r²SCAN+rVV10 predicts that HfSn$_{3}$S$_{3}$Se$_{5}$ in P3m1 has a formation energy of -0.78 eV/atom.
r2SCAN gives Al$_{6}$WNb in Cmmm a formation energy of -0.31 eV/atom.